DFT results

Q: What does DFT-r2SCAN give for a-SiO<sub>2</sub>/largely crystalline HfO<sub>2</sub> with a dipole layer of mixed oxide, 50% Sc plus 50% Tc (remark: a learned potential made the glass; the threshold shift missed its lab check)?
A: The energy per cation relative to the crystalline oxide is 0.051 eV.